Simulation summary

Task: estimate the r2SCAN ΔSCF on r2SCAN+rVV10 geometries result for an N atom (in C8H26N4Zr; bonded to H, 2 C and Zr) of reacted Zr(NMe2)4 (turned into C8H26N4Zr (with H2 from the slab, on O)) on α-cristobalite SiO2(101) with 4.9 single silanols per nm² (coverage 0.61 per nm²) (remark: not checked against measurements; other products may be lower).
Answer: N 1s binding energy shift with respect to N bound to 2 C and one Zr in gas-phase TDMAZr 2.86 eV, ΔEB(N 1s), initial-state part (vs. N bound to 2 C and Zr in gas-phase Zr(NMe2)4) 2.79 eV and final-state (screening) part of the N 1s shift (relative to N bonded to 2 C and Zr in gaseous Zr(NMe2)4) 0.07 eV

Q: What does PBEsol ΔSCF on r2SCAN+rVV10 geometries give for an N atom (in C4H14N3Zr; bonded to 2 H and Zr; accepting an H bond from N) of the adsorbed product of the step N-Zr(NMe2)3* + NH3 → N-Zr(NH2)(NMe2)2* + HNMe2 (earlier: Zr(NMe2)4 binds at N-H and loses NMe2 as HNMe2) on (0001) face of beta-Si3N4 bearing 6.0 NH2 and 6.0 NH species per square nanometre (at a coverage of 0.67/nm²) (remark: not checked against measurements; the product may have lower forms)?
A: The N 1s BE shift from N with 3 bonded H neighbors in NH3 vapor is -4.39 eV.

Task: estimate the r2SCAN ΔSCF on r2SCAN+rVV10 geometries result for an N atom (in C3H10NSi; bonded to H and Si, and to Hf of the surface) of reacted SiMe3(NHSiMe3) (split into C3H9Si (on O) and C3H10NSi (on Hf)) on bare monoclinic HfO2(-111) (coverage 0.76 per nm²) (remark: not checked against measurements; other products may be lower).
Answer: core-level N 1s binding-energy shift (relative to N bonded to H and 2 Si in gaseous SiMe3(NHSiMe3)) -1.43 eV, initial-state part of the N 1s shift (relative to N bonded to H and 2 Si in gaseous SiMe3(NHSiMe3)) 0.23 eV and final-state (screening) part of the N 1s shift (relative to N bonded to H and 2 Si in gaseous SiMe3(NHSiMe3)) -1.66 eV

Task: estimate the r2SCAN ΔSCF on r2SCAN+rVV10 geometries result for an N atom (bonded to H and 2 Si) of intact adsorbed SiMe3(NHSiMe3) on Ru(0001), with a quarter layer of O in hcp hollows (2×2) (coverage 0.99 per nm²) (remark: not checked against measurements).
Answer: core-level N 1s binding-energy shift (relative to N bonded to H and 2 Si in gaseous SiMe3(NHSiMe3), after adding the adsorbate-free surface's work function) -0.39 eV, initial-state part of the N 1s shift (relative to N bonded to H and 2 Si in gaseous SiMe3(NHSiMe3), after adding the adsorbate-free surface's work function) 1.20 eV and final-state (screening) part of the N 1s shift (relative to N bonded to H and 2 Si in gaseous SiMe3(NHSiMe3), after adding the adsorbate-free surface's work function) -1.59 eV